DFT results

aqueous SiF2O(SiH2O) + H3PO4 ring-opening reaction (Si–O scission at SiF2-O, cluster model of strained SiO2), 3 additional explicit waters, etchant concentration 1 mol/L, associative mechanism, alternative to the lowest-energy path located by PBE0-D3(BJ)/SMD//B3LYP-D4 (remark: this method missed its lab check; rough, as a constrained structure stands in for a saddle) -> free energy of activation ΔG_act (25 °C, max. rise from reactants or any prior minimum) 30.9 kJ/mol
LiF in Fm-3m, no. 225, [100] tensile deformation with full transverse and shear relaxation by PBEsol -> true stress at 1% elongation 0.98 GPa, true stress at 2.5% elongation 2.23 GPa, true stress at 5% elongation 3.84 GPa, true stress at 7.5% elongation 4.96 GPa
amorphous ternary oxide containing indium and zinc in a mole ratio of 1 to 2, Zn atom (bonded to 4 O; 3.85 Å from the defect) at an O vacancy holding one H (charge +1; as H on metal; the missing O was bonded to 1 In and 3 Zn; nearest metals Zn at 1.7 Å, In at 1.9 Å, Zn at 2.2 Å, Zn at 2.7 Å and In at 3.3 Å) by LAK on r2SCAN geometries (remark: such values missed their lab check; a learned potential made the glass; the sign means little, as η is near 1) -> C_Q(⁶⁷Zn) 12.8 MHz
reaction Rh(EtCp)(chd)* → Rh(chd)* + (EtCp)* on Rh(111) precovered with 10.2 H per nm², 1.57 nm² cell, chd: 1,3-cyclohexadiene by rev-vdW-DF2 (remark: this method missed its lab check on clean surfaces' barriers; any barrier to entering the layer is left out; DFT didn't follow the whole path; the saddle is mainly another motion than the bond's breaking) -> apparent activation barrier, referenced to the gas-phase reactant -0.74 eV
an O vacancy with added N near the interface of amorphous SiO2 on amorphous InGaZnO4 (model 2), 0.5 Å into the amorphous InGaZnO4 from interface 1 by HISS (remark: one site in one model; includes a wider rearrangement of the stack; a lower structure may be missing; an unsure charge correction; not checked against measurements) -> binding energy of N relative to a free N atom (positive if bound), Fermi level at midgap of amorphous InGaZnO4 3.23 eV
OH-terminated m-HfO2(001) (7.6 bridging OH nm⁻²), C atom (in CHO2; bonded to H and 2 O) of reacted HCOOH (split into CHO2 (on Hf) and H (on O)), surface coverage 0.95 nm⁻² by r2SCAN ΔSCF on r2SCAN+rVV10 geometries (remark: its lab check passed, but had no case like this; other products may be lower; less sure, as electrons probably drifted into a level that the hole pulls down) -> C 1s core-level binding energy (CLBE, from the surface's pre-adsorption vacuum level, aligned to one measured peak) 293.66 eV
B-for-Si substitution at the commensurate tetragonal MoSi2(110)/β-Si3N4(0001) interface, one impurity atom per 0.53 nm², near-coincidence match of 3:1 surface cells, in-plane rotation 29.9°, misfit accommodated by straining Si3N4 3.1% and 2.8% by r2SCAN (remark: not checked against measurements; an idealized interface, with no sites tried inside the Si3N4; the fracture surfaces are metastable; holds only for this coverage, as the guest rebuilds the face; includes a transfer of charge that parted faces wouldn't have) -> impurity segregation energy to the cleaved Si3N4 face from substitutional solution in bulk MoSi2 (negative favours segregation) -1.77 eV
Ir in place of one Si atom in the top plane of the Si-terminated Mo3Si(110) surface by BEEF-vdW on rescaled rev-vdW-DF2 geometries (remark: the same calculation in rev-vdW-DF2 missed its lab check on pure metals) -> ΔE_sub (Ir from Ir(s), Si to Si(s)) 1.69 eV, energy of segregation from the corresponding site 3.2 Å deep to this site (negative if favorable) 0.62 eV
a single W adatom on Cu(111) with Pd in a quarter of its top layer by PBEsol (remark: the same calculation in r2SCAN+rVV10 missed its lab check on metal adatoms; the added element's arrangement is assumed) -> atomic adsorption energy with respect to the isolated atom (negative means binding) -3.833 eV
amorphous ternary oxide containing indium and gallium in a mole ratio of 1 to 2, Ga atom (bonded to 4 O at 1.84 to 1.89 Å) (the higher in coupling of 2 such), sample 4, generated by quenching, no defect introduced by LAK on r2SCAN geometries (remark: such values missed their lab check; a learned potential made the glass) -> quadrupole interaction constant C_Q of the ⁷¹Ga nucleus 22.8 MHz
Bi3SbTe6 in R-3m, no. 166, point defect Sn(Te), ordered alloy, 6c site, 3 Bi neighbours at a mean 3.07 Å, most favourable growth conditions, Δμ_Sn = -0.35 eV and Δμ_Te = -0.22 eV relative to the elements by r2SCAN+rVV10 with HSE06 band edges (remark: not checked against measurements) -> defect formation energy of the -2 charge state for EF at the valence band edge 2.20 eV, defect formation energy E^f for a mid-gap Fermi level 1.50 eV
a single Au adatom at a close-packed step of Ni(100) by transition-state theory on r2SCAN+rVV10 with RPBE's prefactor (remark: this method missed its lab check on barriers) -> intralayer hop rate per path on the terrace, 25 °C 160 s⁻¹, intralayer hop rate per path on the terrace, 100 °C 17000 s⁻¹, intralayer hop rate per path on the terrace, 250 °C 3.3e+06 s⁻¹, intralayer hop rate per path on the terrace, 400 °C 6.1e+07 s⁻¹
SnF4(001), reaction Sn(Me2amd)3* + F* → Sn vacancy + SnF(Me2amd)3(g) (Me2amd = N,N'-dimethylacetamidinate) at a top Sn atom (originally bonded to 6 F), 1.65 nm² cell by rev-vdW-DF2//r2SCAN+rVV10 (remark: not checked against measurements; a state may be metastable) -> energy required for desorption of the etch product 4.23 eV
Zr-doped layered hexagonal Al0.75Sc0.25N with charge-compensating cation vacancies (Zr on 6.25%, vacancies on 2.08% of cation sites), layers held flat, Al32Sc12Zr3N48 SQS supercell, one configuration, coherent with wurtzite (0001) at 0% biaxial strain by HSE06 on r2SCAN+rVV10 geometries (remark: not checked against measurements) -> top of the valence band relative to that in the wurtzite film after aligning at the anion sites 0.66 eV, CBM relative to the wurtzite film's CBM (anion-aligned) -0.28 eV
polar orthorhombic (Pca21) Hf0.5Zr0.5O2 with Y on 9.38% of the cation sites and V on 9.38% of the cation sites, stress-free, one quasi-random Hf13Zr13Y3V3O64 cell, single domain, axis 1 the long one and 3 along the polarization as counted from fluorite by r2SCAN (remark: not checked against measurements; the polar phase is strongly distorted; functionals disagree widely) -> d33,f piezo coefficient of a clamped thin film (c-axis direction) -8.03 pm/V
β-Si3N4(0001) with 6.0 NH2 and 6.0 NH per nm², reaction N-H* + Pt(MeCp)Me3 → N-Pt(MeCp)Me2* + CH4 (first ligand exchange), 1.50 nm² cell by RPBE//r2SCAN+rVV10 (remark: r2SCAN+rVV10 missed its lab check on barriers) -> intrinsic activation energy (adsorbed state to transition state) 2.48 eV, ETS relative to the separated reactants 2.84 eV, activation barrier for the reverse reaction, starting from the adsorbed products 1.63 eV, maximum rise in energy from any state to a later one on the full reaction and desorption profile 2.84 eV
o-phase Hf0.5Zr0.5O2 with W(001) top and bottom electrodes and 6.0 added O per nm², O atom (bonded to 3 W at 2.08 to 2.29 Å and 1 Zr at 2.22 Å; 1.4 Å from the defect's centre; 0.3 Å outside the electrode's outer plane that the polarization points towards) at a W vacancy (in the electrode's outer plane that the polarization points towards) in a stack by r2SCAN (remark: one small model of the interface; the stack has a lower, rebuilt form; includes a wider rearrangement of the stack; atoms move off their sites) -> ground-state net Bader charge on the oxygen atom -1.22 e
Mo in Im-3m, no. 229, ordered alloy with iron at a site fraction x = 1/16 on the molybdenum sublattice, uncharged Mo15Fe ordered cell, symmetry Pm-3m, pulled along [100] under uniaxial stress by r2SCAN -> volume change at 12.5% tensile strain 4.9 %, volume change at 13.8% tensile strain 5.0 %, volume change at 15% tensile strain 5.0 %
gaseous Zr(NMe2)3(O2CH)⁺, doublet, cation of: tris(dimethylamido)(formato)zirconium by ωB97X-D3(BJ) -> net atomic charge of zirconium in the Hirshfeld scheme 0.73 e, lowest Hirshfeld charge on a single dimethylamido ligand 0.03 e, highest Hirshfeld charge on an NMe2 ligand 0.36 e, Hirshfeld charge of the formato ligand -0.15 e, Hirshfeld spin on Zr -0.01, lowest integrated Hirshfeld spin density on a dimethylamido (NMe2) ligand 0.04
diamond cubic Si in Fd-3m, no. 227, point defect S(Si), charge state +2 by r2SCAN + T-matrix (remark: not checked against measurements) -> ν_res, lowest resonant scattering frequency of phonons, sharp or broad, from phase shifts 7.6 THz
an extra Co atom in amorphous Y2O3, mean over cells' lowest sites by r2SCAN+rVV10 on r2SCAN geometries (remark: not checked against measurements; a learned potential made the glass; charge or spin leaves the guest in some cells) -> transition level ε(0/-1) measured from the VBM 3.64 eV
Si2N2O in Cmc21, no. 36, point defect Co(Si), charge -1, spin 2, about C1 symmetry, nucleus: Si with 1 O at 1.63 Å and 3 N at 1.68 to 1.74 Å, 2.96 Å from the atom with the most spin by HSE06 (remark: the isotropic part lacks core polarization) -> weakest principal silicon-29 hyperfine coupling -0.43 MHz, median-magnitude eigenvalue of A(²⁹Si) -0.98 MHz, ²⁹Si principal hyperfine coupling constant of largest magnitude -2.02 MHz
SiO2 film on the Si(110) substrate, Si atom (bonded to 1 O at 1.66 Å and 3 Si at 2.32 to 2.35 Å; 4.3 Å from the defect's centre; 1.1 Å into the Si from the interface) at interstitial H (charge -1; 2.6 Å into the Si from the interface) in a stack by PBEsol ΔSCF on HSE06 geometries (remark: atoms' shifts narrowly missed their lab check; one small model of the interface; the frozen core made Si's shifts 12% too large in test molecules) -> ΔEB(Si 2p) relative to the same atom in the defect-free system -0.39 eV, initial-state contribution to the Si 2p core-level shift relative to the same atom without the defect -0.38 eV, final-state contribution to the Si 2p core-level shift relative to the same atom without the defect -0.01 eV
polar orthorhombic (Pca21) HfO2 with Mg on 6.25% of the cation sites and Mo on 6.25% of the cation sites, zero stress, single Hf28Mg2Mo2O64 SQS cell, homogeneous polarization switching with polar and spacer layers interchanged by r2SCAN (remark: not checked against measurements; another path to the same state is lower) -> energy barrier for polarization reversal 41.7 meV per formula unit
aqueous cleavage of the Si-Sb bond of Si(OH)3-SbH2 (a cluster model of antimony-doped silicon) by F⁻, associative attack at 1 molar etchant, with 3 more water molecules included explicitly by ωB97M-V/SMD//B3LYP-D4 (remark: this method missed its lab check; no saddle was found, so a constrained structure stands in for it) -> electronic energy of the second transition state (Si–Sb bond breaking) with respect to the isolated reactants -61.2 kJ/mol
Zn on Hf's site near the interface of amorphous HfO2 on amorphous InGa3Zn2O8, 0.1 Å into the amorphous InGa3Zn2O8 from interface 1, at a site bonded to 6 O by HSE06 (remark: one site in one model; the glass itself may hold the carrier; includes a wider rearrangement of the stack; involves a charge at which the stack's own anions bond to each other; not converged with the cell's size; this method missed its lab check; includes rebonding) -> configuration coordinate displacement ΔQ for the +2/+1 transition 8.8 amu^½ Å
Cl_O defect in a-In-Ga-Zn-O with a cation ratio of In:Ga:Zn = 1:4:1, at the oxygen site whose three bonds to gallium measured 1.83, 1.92 and 2.15 Å before defect formation by HISS (remark: a learned potential made the glass; not checked against measurements; one site in one model) -> Fermi level, counted upwards from the conduction band minimum, at which the ion takes two electrons and parts into a neutral O vacancy and a distant ion (charge +1) 0.02 eV
oxygen vacancy (V_O) in the vicinity of the GeO2/Ge(111) interface, 0.6 Å inside amorphous GeO2 from interface 1, site with 2 bonds to Ge, EF set at EV of Ge, exchange with O2 molecules by HSE06 (remark: one site in one model; not checked against measurements) -> formation energy, charge state +1 4.03 eV, formation energy, charge state 0 2.74 eV, formation energy, charge state -1 3.79 eV, formation energy, charge state -2 4.88 eV
Ge(100)-(2×1), with one H on each dimer atom, after adsorbing 2.3 HCl per nm², reaction HCl(g) → HCl(surface, split or whole), 1.28 nm² cell by HSE06//r2SCAN+rVV10 (remark: r2SCAN+rVV10 missed its lab check on metals; a rebuilt layer, which a real surface needn't reach) -> mean ΔE_rxn from zero up to this coverage -0.36 eV, mean differential reaction energy over the coverage step from 1.6 per nm² to this coverage -0.21 eV
reaction chd* → cyclo[CH2CHCHCHCHCH]* + H* on Ru(0001) precovered with 1.9 chd per nm², 1.59 nm² cell, chd: 1,3-cyclohexadiene by optB88-vdW//rev-vdW-DF2 (remark: the same calculation in rev-vdW-DF2 missed its lab check on clean surfaces' barriers) -> activation energy (Ea) relative to the adsorbed reactant state 0.14 eV
gas-phase conversion of Ti(CH3)Cl3 to Ti(SiCl3)(CH3)Cl2 via silylation by SiHCl3 with release of HCl by ωB97M-V//ωB97X-D3(BJ) (remark: not checked against measurements) -> molar reaction enthalpy ΔrH at T = 298 K 171.5 kJ/mol, Gibbs free energy of reaction at 100 °C and 1 bar 173.5 kJ/mol, Gibbs free energy of reaction at 200 °C and 1 bar 175.7 kJ/mol, Gibbs free energy of reaction at 300 °C and 1 bar 178.0 kJ/mol, Gibbs free energy of reaction at 400 °C and 1 bar 180.4 kJ/mol
reaction of the F⁻ anion with the silicon nitride model compound Si(NH2)3-NH2 to break the Si–N bond under aqueous conditions, associative attack at 1 molar etchant, with 4 more water molecules included explicitly by ωB97M-V/SMD//B3LYP-D4 (remark: this method missed its lab check; the change with temperature is unreliable; ωB97M-V's Si-N barriers are far below those from measured etch rates) -> free energy of activation ΔG_act (80 °C, max. rise from reactants or any prior minimum) 63.8 kJ/mol, log10 of the per-bond transition state theory rate in s⁻¹ at 80 °C in 1 M etchant 3.4